amorphous InGaZnO4 of low density (5.53 g/cm³), O atom (neighbours Ga at 1.76 Å (which has 4 O), Ga at 1.79 Å (4 O)), defect-free, quenched sample 5
functional: r²SCAN
remark: not checked against measurements; a learned potential made the glass
initial-state O 1s binding-energy shift (relative to its element's mean in the defect-free film): -0.94 eV